DFT results

According to PBEsol, PtNi4 (space group I4/m) (-3% [110] uniaxial strain) has a computed VBM–CBM gap of 0.0 eV. According to PET-OMat-S (machine-learned potential), BaCaAsBr (space group R-3m) has a ΔEf of -1.6 eV per atom. According to SevenNet-l3i5 (machine-learned potential), MgZn2O3 (space group Pmm2) has a volume per atom of 12 Å^3/atom. At the r2SCAN level, Ba2Cd3Ag (space group R-3m) shows a volume per atom of 29 Å^3/atom. According to rVV10, Mg3PtAl3Si2 (space group P-62m) has a computed VBM–CBM gap of 0.0 eV. According to LDA, Ag2BiAsO6 (space group C2) (remark: doubtful: it includes the strain energy of another functional's geometry) has a ΔEf of -1.0 eV per atom. At the HSE06 level, Zr3Co6AlIn2 (space group Immm) (remark: doubtful) shows a ΔEf of -0.5 eV per atom. At the r2SCAN+D3(BJ) level, Ba2HgO2Br2 (space group C2/m) shows a computed VBM–CBM gap of 4.0 eV.